First-principles data

At the rMS-RPBEl level, the (100) surface of HfNb2B4 (Immm) (7.9 Å film) shows a vacuum work function of 3.78 eV. According to PET-OMAD-S (machine-learned potential), Ru2MgGe2 (I4/mmm, tetragonal) has a formation enthalpy of -0.24 eV/atom. According to HISS, a (110)-oriented surface of RhV (P4/mmm, tetragonal) (21.0 Å thick layer) (remark: doubtful: it includes the strain energy of another functional's geometry) has a γ_surf of 2.64 J m⁻². According to HISS, Ta(Nb) in Nb2C (Pbcn, orthorhombic) (sublattice concentration 1/16) has a density of states within about 0.4 eV of the Fermi energy of 0.293 states/eV per atom. At the RS-DDH level, a neutral O interstitial in YGaI4 (C2/m) (36-atom cell) shows a calculated max. energy gap near EF of 2.167 eV and a calculated electronic gap between occupied and empty levels of 2.167 eV. According to r2SCAN, B(i)^0 in AlV15 (Pm-3m, cubic) (32 atoms/cell) has a density of states within about 0.4 eV of the Fermi energy of 1.201 states/eV per atom. According to MS-B86bl, Pd substituting for Mn in Mn2AlB2 MAB phase (Cmmm) (1 in 10) has a density of states within about 0.4 eV of the Fermi energy of 0.375 states/eV per atom, a spin polarization ratio near the Fermi energy of 20.49 %, a net spin magnetization integrated over the cell of 2.438 μB and a maximum local spin moment of 1.085 μB. At the HSE06 level, the (010) surface of Ag2SnSe3 (Cmc21) (3.7 Å film) shows a CBM depth below vacuum of 3.93 eV. According to r2SCAN, a (100)-oriented surface of MgCs2Cl4 (I4/mmm, tetragonal) (10.1 Å thick layer) has an ionization energy of 5.88 eV. At the r2SCAN level, a (111) film of Mg3Ga (about 12 Å thick, with Y for the outermost Ga) shows a vacuum work function of 2.72 eV. At the PBEsol level, a (100)-oriented surface of Ga2Au3Y (C2/m, monoclinic) (15.2 Å thick layer) shows a vacuum work function of 4.55 eV. At the PBEsol level, NiRh3Pd (Cm, monoclinic) shows a density of states within about 0.4 eV of the Fermi energy of 1.608 states/eV per atom and an E_mix (ref. Rh4Ni and Pd4Ni, both I4/m) of 41.09 meV per atom. According to LDA, the (001) surface of Sn2HgBi2 (P-1) (5.7 Å film) has a calculated band gap Eg of 0.00 eV. At the HSE06 level, the (100) surface of NaOsO3 (Pnma) (5.4 Å film) shows a vacuum work function of 4.97 eV. According to r2SCAN, Cu2MnRb2Te4 (C2/m, monoclinic) has a length of lattice vector a of 13.80 Å, a b-axis lattice constant of 4.110 Å, a lattice parameter c of 10.57 Å, a ρ of 5.201 g/cm^3, an average nearest-neighbor distance ⟨dNN⟩ of 2.847 Å and a lattice angle β of the conventional cell of 113.2 deg. According to HISS, the (001) surface of orthorhombic LaYO3 (Pnma) (5.8 Å film) has a calculated lowest direct bandgap of 5.055 eV.